DFT results

Nb2TiVS5O3 (space group No. 8) by MS0 (remark: doubtful: it includes the strain energy of another functional's geometry) -> energy of mixing from Nb2TiVO8 and Nb2TiVS8 in the Cmmm structure 32.12 meV/atom